Compound, Functional, Interface dipole (ID) [eV]
film of tetragonal Mo2N(100) on orthorhombic MgB4(100), r²SCAN+rVV10, 0.83